According to r2SCAN molecular dynamics, the recoil ejection of Al2Cl5 from the surface of hydroxylated α-Al2O3(0001), with 15.3 bridging OH per nm², then modified (OH replaced by Cl: 15.3 per nm²) (centre-of-mass kick of 3.395 eV on Al$_{2}$Cl$_{5}$ along the outward normal, anchored by 2 Al-Cl bonds, Al 1.71 Å under the highest atom, 1.37 nm² cell, 0 K, one trajectory, fragment defined as the kicked atoms plus attached ligands, excluding any that came off) has a F$_{max}$, restoring force on the departing fragment of 1.19 eV/Å and a rise of the departing fragment at the peak restoring force of 5.62 Å.